hydroxylated α-Al<sub>2</sub>O<sub>3</sub>(0001) surface with 15.3 bridging OH groups per nm², band of the antisymmetric Si-C stretch of CH3 bonded to Si (mixed with the rock of CH3 bonded to Si; 2 modes per cell) at the reacting site after the step O-H* + SiMe3Cl → O-SiMe3* + HCl, in-plane cell area of 1.4 nm² | PBEsol (remark: not checked against measurements; the product may have lower forms; rough, from few k-points) | IR intensity per cell summed over both in-plane directions: 7.4 km/mol
Ga<sub>0.75</sub>Sc<sub>0.25</sub>N (wurtzite), In content 2.08% of cation sites, zero stress, single Ga<sub>35</sub>Sc<sub>12</sub>InN<sub>48</sub> SQS, lowest-energy unconstrained switching path found, 48 f.u. reversed | r2SCAN+rVV10 | V‡ per cation site: 24.51 Å3 | c/a (TS): 1.578 | calculated band gap (at the transition state): 2.42 eV
a-In-Zn-O (cation ratio In:Zn = 1:3), O atom (neighbours Zn at 1.95 Å (which has 3 O), Zn at 1.98 Å (4 O), In at 2.09 Å (5 O), In at 2.13 Å (6 O); 2.78 Å from the defect) at an O vacancy (charge 0; the missing O was bonded to 2 In and 2 Zn; nearest metals Zn at 1.6 Å, In at 2.0 Å, Zn at 2.2 Å, In at 2.6 Å and Zn at 2.7 Å), broadened by 1 eV, energy scale aligned to the experimental peak of ZnO | r2SCAN with a full core hole (remark: such values missed their lab check; a learned potential made the glass; it may ionize in a larger cell) | O K-edge XANES onset energy at σ = 0.25 Mb: 531.71 eV | O K-edge XAS centroid (528–548 eV): 538.76 eV | O K-edge XANES peak energy (peak 1 of 2): 535.5 eV | O K-edge XAS peak position (peak 2 of 2): 537.9 eV
wurtzite gallium mononitride (P6<sub>3</sub>mc), Cd incorporated on the Ga sublattice neighboring Si incorporated on the Ga sublattice, net magnetization 1 μB (q = +1), 0 μB (q = 0) | r²SCAN (remark: one charge would lose its carrier to a band; depends on the cell's size; such values missed their lab check) | spectral width of the emission at T = 0 K (e⁻ capture, initial q = +1): 0.30 eV